{"compound": "monoclinic ZrO2", "space_group": "P21/c", "system": "oxygen–zirconium divacancy, charge -1, spin 1/2, on the O site with 3 Zr at a mean 2.09 Å, about C1 symmetry, nucleus: Zr with 7 O at 2.06 to 2.26 Å, 2.22 Å from the atom with the most spin", "method": "r2SCAN on HSE06 geometries", "remark": "this charge is never the stable one", "quadrupole coupling eQVzz/h of ⁹¹Zr [MHz]": -26.3, "net spin on the atom (in its Voronoi cell) [electrons]": -0.014}